First-principles data

When a Se atom occupying a F lattice site in cubic strontium fluoride (1 in every 16 substituted) is calculated with r²SCAN, the computed widest gap near the Fermi level is 4.773 eV and the computed gap between filled and empty levels is 0.000 eV.